{"formula": "γ′-Ni3Al", "case": "+1.6% biaxial strain in (001), no Poisson relaxation", "xc": "r2SCAN meta-GGA", "remark": "without LO-TO splitting", "highest Γ-point phonon frequency [cm-1]": 326}
{"formula": "LiZrPdIn", "sg": "F-43m", "case": "cell parameters taken from LiTiPdIn", "xc": "DD-RSH-CAM", "calculated Eg^dir [eV]": 1.221}
{"formula": "FeZn3Te4", "sg": "P-42m", "xc": "r2SCAN meta-GGA", "C44 [GPa]": 30.74, "maximum zone-centre vibrational frequency of the computational cell [cm-1]": 210.3, "largest local magnetic moment (spin contribution) [μB]": 3.435, "Poisson's ratio (Hill)": 0.306, "vL (polycrystal) [km s⁻¹]": 3.758, "transverse elastic wave velocity in the polycrystal [km s⁻¹]": 1.986}
{"formula": "WMoRh2", "sg": "Pmm2", "xc": "AM05", "remark": "doubtful", "mean Fermi velocity ⟨vF⟩ [10⁵ m/s]": 4.976}